Computed values

With r²SCAN, we obtain for Ag2CuPd6V3 [Cmmm, #65] a mean density of states in a window of roughly ±0.4 eV centred on E_F of 0.833 states/eV per atom and an energy of mixing ΔE_mix (reference states: VPd2Ag and VPd2Cu, both in space group P4/mmm) of 13.32 meV per atom. Calculations on Nb5Co4Ru2Pt [Imm2] with HISS (remark: doubtful: it includes the strain energy of another functional's geometry) yield an energy of mixing ΔE_mix (reference states: Nb5Ru6Pt and Nb5Co6Pt, both in space group Immm) of -29.71 meV per atom. With GGA-PBEsol, we obtain for the (010) AlY2 surface [Pnma, #62] (10.1 Å thick film) a γ_surf of 1.2 J m⁻². With PET-MAD-S 1.6 (machine-learned potential), we obtain for AuSe5Y6 [C2/m, #12] (remark: without LO-TO splitting) a highest optical phonon frequency at Γ of 174 cm⁻¹. With GGA-PBEsol, we obtain for Ge4S3SnTe2 [R3m, #160] (remark: without LO-TO splitting) a highest optical phonon frequency at Γ of 241 cm⁻¹. Calculations on Pb on the Bi site (PbBi) (next to 1 Bi, 6 Ca and 1 Zn) in Bi3Ca2Zn2 [P-1, #2] (1 out of 12) with LDA (remark: doubtful: it includes the strain energy of another functional's geometry) yield a ΔE_sub of 0.3 eV. With MS0, we obtain for the (100) surface of Zr4N5 [I4/m] (10.8 Å film) a mean density of states in a window of roughly ±0.2 eV centred on E_F of 0.153 states/eV per atom. With EAM (force field), we obtain for the (001) Au4Cu surface [I4/mmm, #139] (9.7 Å thick film) a γ_surf of 1.3 J m⁻². Measurements on Cu0.2Au0.8 (alloy) find a mean surface energy of 1.14 J/m² (1123 K). Calculations on B2PSb [R3m, #160] with HSE06 yield a calculated widest band gap in the vicinity of the Fermi level of 0.917 eV and a calculated energy separation between the highest filled and lowest empty states of 0.917 eV. Calculations on neutral N at an interstitial site (N_i) in Ag7Au4Sb [C2/m, #12] (36-atom supercell, referenced to the pure elements) with GGA-PBEsol yield a defect formation enthalpy ΔH_f of 3.0 eV. With LDA, we obtain for the (100) K2PdS2 surface [Immm, #71] (7.2 Å thick film) (remark: doubtful: it includes the strain energy of another functional's geometry) a γ_surf of 0.9 J m⁻². With rev-vdW-DF2, we obtain for C2InSnY4 [P-6m2, #187] a mean density of states in a window of roughly ±0.4 eV centred on E_F of 0.573 states/eV per atom.